Calculated properties

r²SCAN run on Ru2Y4Zn [R-3m, rhombohedral] finished: average net Bader charge per Y atom = 1.42 e, average net Bader charge per Ru atom = -2.39 e, average net Bader charge per Zn atom = -0.89 e
r2SCAN+rVV10 run on Cr2Na3SbTe6 [C2/m, monoclinic] finished: average net Bader charge per Na atom = 0.84 e, average net Bader charge per Cr atom = 1.06 e, average net Bader charge per Sb atom = 0.72 e, average net Bader charge per Te atom = -0.89 e
r²SCAN run on CuIrNi4 [C2/m, monoclinic] finished: average net Bader charge per Ni atom = 0.11 e, average net Bader charge per Ir atom = -0.57 e, average net Bader charge per Cu atom = 0.13 e
r²SCAN run on Ge4La2Sc3 [P2_1/c, monoclinic] finished: average net Bader charge per La atom = 1.38 e, average net Bader charge per Sc atom = 1.49 e, average net Bader charge per Ge atom = -1.81 e
r2SCAN+rVV10 run on C8H11N5O3 [P-1, triclinic] finished: average net Bader charge per C atom = 1.00 e, average net Bader charge per H atom = 0.21 e, average net Bader charge per O atom = -1.25 e, average net Bader charge per N atom = -1.31 e
r2SCAN+rVV10 run on Ba2BrCuO2 [R-3m, rhombohedral] finished: average net Bader charge per Ba atom = 1.52 e, average net Bader charge per Cu atom = 0.42 e, average net Bader charge per O atom = -1.33 e, average net Bader charge per Br atom = -0.80 e
r²SCAN run on Cu4Mg2Y [I4/mmm, tetragonal] finished: average net Bader charge per Y atom = 1.68 e, average net Bader charge per Mg atom = 1.51 e, average net Bader charge per Cu atom = -1.17 e
r2SCAN+U run on Li4Ni5Co3O16 [Cm] finished: average net Bader charge per Li atom = 0.89 e, average net Bader charge per Ni atom = 1.49 e, average net Bader charge per Co atom = 1.67 e, average net Bader charge per O atom = -1.00 e
r²SCAN run on Cs4La3YO8 [R-3m] finished: average net Bader charge per Cs atom = 0.79 e, average net Bader charge per La atom = 2.05 e, average net Bader charge per Y atom = 2.19 e, average net Bader charge per O atom = -1.44 e
r2SCAN+rVV10 run on Cl6HgMgTl2 [P2_1/c, monoclinic] finished: average net Bader charge per Tl atom = 0.78 e, average net Bader charge per Mg atom = 1.74 e, average net Bader charge per Hg atom = 0.99 e, average net Bader charge per Cl atom = -0.71 e
r2SCAN+rVV10 run on Bi4AuTe7 [P-3m1] finished: average net Bader charge per Bi atom = 0.73 e, average net Bader charge per Au atom = -0.14 e, average net Bader charge per Te atom = -0.40 e
r2SCAN+rVV10 run on Mg3MnSe4 [Pmn2_1, orthorhombic] finished: average net Bader charge per Mg atom = 1.65 e, average net Bader charge per Mn atom = 1.15 e, average net Bader charge per Se atom = -1.53 e
r²SCAN run on CaS8Si2Y2 [Cc, monoclinic] finished: average net Bader charge per Ca atom = 1.58 e, average net Bader charge per Y atom = 2.08 e, average net Bader charge per Si atom = 2.73 e, average net Bader charge per S atom = -1.40 e
r²SCAN run on CrNb4W3 [P4/mmm, tetragonal] finished: average net Bader charge per Nb atom = 0.60 e, average net Bader charge per W atom = -0.72 e, average net Bader charge per Cr atom = -0.27 e
r²SCAN run on Ir5La8Ni [I-4, tetragonal] finished: average net Bader charge per La atom = 1.31 e, average net Bader charge per Ni atom = -1.31 e, average net Bader charge per Ir atom = -1.84 e
r²SCAN run on Hf2IrMn [Fm-3m, cubic] finished: average net Bader charge per Hf atom = 1.56 e, average net Bader charge per Mn atom = -0.60 e, average net Bader charge per Ir atom = -2.52 e